First-principles data

According to LAK, tetragonal ZrAgCd2 (space group P4/mmm) (on the lattice of ZrAgIn2) has a calculated band gap of 0.00 eV.
According to OFR2, monoclinic CVMo (space group P2/m) has a N(E) within ~0.4 eV of EF of 0.516 states/eV per atom and an excess enthalpy over a mechanical mixture of P-3m1 CV2 and P-3m1 CMo2 of -21.50 meV per atom.
At the DFT (PBEsol) level, rhombohedral AlGa (space group R-3m) (on the lattice of MgGa) shows a phonon contribution to the basal-plane electrical resistivity at 300 K of 12.46 μΩ·cm, a 300 K lattice-scattering resistivity along c of 10.58 μΩ·cm, an EPC constant λ of 1.523 and an electron mean free path at 300 K of 5.261 nm.
At the PET-OMat-S+D3(BJ) (machine-learned potential) level, cubic KBaAs (space group F-43m) shows a Hill shear modulus of 8.56 GPa, an E_Hill of 22.92 GPa, a single-crystal elastic constant C11 of 41.86 GPa, a single-crystal elastic constant C12 of 14.68 GPa, a single-crystal elastic constant C44 of 6.22 GPa and a VRH Poisson's ratio of 0.339.